Simulation summary

DFT-HSE06 run on chalcostibite copper antimony disulfide, palladium-on-antimony substitution (PdSb), on 1 of 8 sublattice sites finished: theoretical widest gap near the Fermi level = 0.544 eV, theoretical gap between filled and empty levels = 0.000 eV; vs experimental value: CuSbS2 (Pnma): band gap = 1.5 eV (direct, p-type)